{"formula": "CuO(101) surface", "sg": "P42/mmc", "case": "thickness t = 7.7 Å", "xc": "PW91", "electronic DOS in a window of about ±0.2 eV centered on the Fermi energy [states/eV per atom]": 0.695}